Simulation summary

| crystal | symmetry | system | method | remark | result |
|---|---|---|---|---|---|
| orthorhombic Zr2WO4(PO4)2 | Pbcn | self-trapped hole (STH) | r²SCAN | - | trapping energy E_trap 0.88 eV; E_t − E_v 2.23 eV; strain energy of the distorted lattice 1.35 eV |
| orthorhombic Al2SiO5 | Pnnm | self-localized electron | r²SCAN | no self-trapped carrier was found | trapping energy E_trap 0.00 eV |